First-principles data

[ωB97M-V/SMD//B3LYP-D4] Ge-Ge bond cleavage in Ge(GeH3)(OH)2-GeH3 (a cluster model of germanium) by OH⁻ in aqueous solution, 6 further explicit waters, etchant at 1 mol/L, associative path (remark: this method missed its lab check): relative electronic energy of the pre-reactive complex (separated reactants set to zero) = -60.9 kJ mol⁻¹, TS1 electronic energy relative to infinitely separated reactants (Ge-O bond forming, H transferring) = -14.7 kJ mol⁻¹, electronic energy ΔE of the first intermediate (an adduct) with the separated reactants as zero = -47.6 kJ mol⁻¹, electronic energy of the second transition state (Ge–Ge bond breaking) with respect to the isolated reactants = -12.5 kJ mol⁻¹, ΔEel(separated reactants → IM2, bond broken and new group on the central atom) = -18.9 kJ mol⁻¹, electronic energy of TS3 (H transfer) relative to the separated reactants = 11.3 kJ mol⁻¹
[r²SCAN+rVV10] 2H-phase MoS2 (P63/mmc) with 2.08% I-for-S substitution (dopant concentration 7.7×10²⁰ cm⁻³), bulk layered crystal, periodic array of neutral dopants, at the undoped r2SCAN+rVV10 lattice (remark: not checked against measurements): mean stress-free linear lattice strain = 0.439 %, relative c-axis expansion expected on cell optimization = 0.956 %, strain normal to the c axis if the cell were allowed to relax = 0.180 %, ratio of linear lattice strain to dopant concentration, ε/N = 5.71 Å3, theoretical ΔEg from dopant-induced strain only = 0.048 eV
[r²SCAN+rVV10] initially bare α-Al2O3(1-102) slab carrying 0.8 adsorbed HBr per nm², 1.22 nm² cell (remark: from a provisional projection): average ICOHP of the Br-Al bonds for added Br coordinated to 1 Al = -5.51 eV, mean bromine–aluminum bond order (ICOBI) for added bromine bound to 1 Al = 0.67
[transition-state theory on HSE06-D3(BJ)//r²SCAN+rVV10] a-SiO2 surface with OH coverage of 4.1 nm⁻², etch step (*O)3SiF + CF2(g) → (*O)2SiF-CF2-*O (CF2 inserting into the Si-O back bond), at a site with one Si that starts bonded to F at 1.58, O at 1.60, O at 1.61 and O at 1.63 Å, whose 1.60 Å bond breaks, 1.45 nm² cell (remark: r2SCAN+rVV10 missed its lab check on barriers; one patch of a glass that a learned potential made; one site of one small amorphous model; the reference surface relaxed to a lower form; the surface is metastable, as it has a lower form): log10 of the elementary-step rate per free surface site in s⁻¹ from the gas at p = 1 Torr and T = 25 °C = -8.5, log10 of the elementary-step rate per free surface site in s⁻¹ from the gas at p = 1 Torr and T = 250 °C = -4.6, log10 of the elementary-step rate per free surface site in s⁻¹ from the gas at p = 1 Torr and T = 600 °C = -2.4, log₁₀[k(25 °C)/s⁻¹] for reaction from the adsorbed complex = 0.8
[harmonic transition-state theory on rev-vdW-DF2] the reaction Zr(CH3O)(MeCp)2(CH3)* → Zr(CH3O)(MeCp)2* + CH3* on Si-terminated ZrSi2(021) (axes c < a < b) (remark: this method missed its lab check on barriers; only an estimate, as no saddle converged): decadic logarithm of the forward rate coefficient in s⁻¹ at 200 °C = 10.9, decadic logarithm of the forward rate coefficient in s⁻¹ at 300 °C = 11.4, decadic logarithm of the forward rate coefficient in s⁻¹ at 400 °C = 11.8, base-10 logarithm of the per-site reverse rate constant in s⁻¹ at 300 °C and unit coverages = 2.2, log₁₀ of the surface reaction probability per collision from the gas phase at 300 °C = 0.0
[r2SCAN] amorphous GaZnO_x (Ga/Zn = 1/5), O atom (neighbours Ga at 1.79 Å (which has 4 O), Zn at 1.89 Å (3 O), Zn at 1.97 Å (4 O); 3.08 Å from the defect) at an O vacancy holding one H (charge 0; as H on metal; the missing O was bonded to 4 Zn; nearest metals Zn at 1.9 Å, Zn at 2.0 Å, Zn at 2.1 Å, Zn at 2.4 Å and Zn at 3.6 Å) (remark: not checked against measurements; a learned potential made the glass; this form is never the stable one in HSE06): ¹⁷O a_iso = -40.0 MHz, principal value of A(¹⁷O) with the smallest magnitude = -29.4 MHz, ¹⁷O hyperfine principal value (intermediate in magnitude) = -29.6 MHz, largest-magnitude ¹⁷O A-tensor principal component = -60.9 MHz
[PBEsol on HSE06 geometries] wurtzite AlN (P63mc), Ti on Al's site next to Y on Al's site, charge -1, spin 1, about Cs symmetry, nucleus: Al with 4 N at 1.81 to 1.92 Å, 3.32 Å from the atom with the most spin, mean of 2 alike: net spin within the atom's Voronoi cell = 0.014 electrons
[HSE06] Hf on Si's site near the interface of pseudomorphic Si0.75Ge0.25 on Si(001), 2.1 Å into the Si0.75Ge0.25 from interface 1, at a site bonded to 4 Si (remark: one site in one model; one charge is only metastable; includes a wider rearrangement of the stack; includes rebonding): ΔQ between the relaxed geometries of charge states +2 and 0 = 22.1 amu^½ Å
[r²SCAN+rVV10//rev-vdW-DF2] Si2H6 on Si-terminated tetragonal MoSi2(112) with 14.5 preadsorbed F atoms per nm², 1.24 nm² cell (remark: the same calculation in rev-vdW-DF2 missed its lab check on clean surfaces; the surface itself rearranges; the layer rearranges into a lower form than its reference; may include a further rebuilding of the surface): ΔE_ads (negative for stable adsorption) = -0.49 eV, adsorption energy relative to that on the clean surface (positive = destabilized) = -0.11 eV
[binary-encounter-Bethe (BEB) theory on G0W0 levels//ωB97X-D3(BJ)] gaseous Ru(CO)2(PMe3), name: dicarbonyl(trimethylphosphine)ruthenium (remark: not checked against measurements): Maxwellian electron-impact ionization rate coefficient at Te = 2 eV = 2.3e-15 m³/s, Maxwellian electron-impact ionization rate coefficient at Te = 3 eV = 1.1e-14 m³/s, Maxwellian electron-impact ionization rate coefficient at Te = 5 eV = 5.1e-14 m³/s, Maxwellian electron-impact ionization rate coefficient at Te = 10 eV = 2.2e-13 m³/s
[HSE06] wurtzite ZnO, Na_Zn–Ag_Zn, charge -1, spin 1/2, about Cs symmetry, nucleus: O with 3 Zn at 1.93 to 1.97 Å and 1 Ag at 2.12 Å, 2.12 Å from the atom with the most spin (remark: sensitive to the k-mesh): principal component of A(¹⁷O) with the smallest absolute value = 2.06 MHz, intermediate-magnitude principal value of the ¹⁷O hyperfine tensor = 2.89 MHz, ¹⁷O principal hyperfine coupling constant (largest in magnitude) = -34.5 MHz, core-polarisation term of the isotropic ¹⁷O HFCC = 9.82 MHz
[r²SCAN+rVV10] Al3O3N with an amorphous structure, reaction Al-O + HBr → Al-Br + H-O of one molecule with one Al-O bond, at one 1.74 Å bond picked for a low transition state, with the attacked Al bonded to 2 O and 2 N, and the leaving O to 3 Al at angles of 90° and 124° to the bond, before the molecule comes (remark: a learned potential made the glass): Bader effective charge of the Al being attacked = 2.45 e, net Bader charge on the departing O = -1.67 e
[r2SCAN] beryllium-doped GaSb (F-43m) with a dopant concentration of 5.5×10²⁰ atoms/cm³ (3.12% of the gallium replaced), periodic array of neutral dopants, at the undoped r2SCAN+rVV10 lattice, no spin-orbit coupling (remark: not checked against measurements): EV − EF = 0.250 eV, CBM position above EF = 0.796 eV
[r2SCAN] ferroelectric orthorhombic HfO2, Y_Hf–N_O, charge +1, at a 3-fold site of O, C1 symmetry, atom: the defect's N, with 1 O, 2 Hf and 1 Y as neighbours: highest single-atom vibrational wavenumber with all other atoms frozen = 819 cm^-1, ν̃_E (intermediate-stiffness axis, all other atoms fixed) = 583 cm^-1, ν̃_E (softest axis, all other atoms fixed) = 350 cm^-1
[r2SCAN] amorphous GaZnO_x (Ga/Zn = 2/1), O atom (bonded to 1 Ga and 2 Zn; 2.81 Å from the defect) at interstitial H (charge -1; as H on metal; nearest metals Ga at 1.6 Å, Zn at 1.8 Å, Zn at 3.0 Å, Ga at 3.4 Å and Ga at 3.4 Å) (remark: such values missed their lab check; a learned potential made the glass; usually not the lowest form at this charge): ¹⁷O QCC (C_Q) = 5.49 MHz, quadrupolar asymmetry = 0.42
[HSE06 ΔSCF on r²SCAN+rVV10 geometries] bare MgO(100), C atom (bonded to 3 H and N; one of 2 alike) of intact adsorbed SiH3(NMe2), coverage 0.71 per nm² (remark: its lab check passed, but had no case like this): C 1s binding energy (referenced to the vacuum level of the adsorbate-free surface, calibrated to one measured line) = 290.01 eV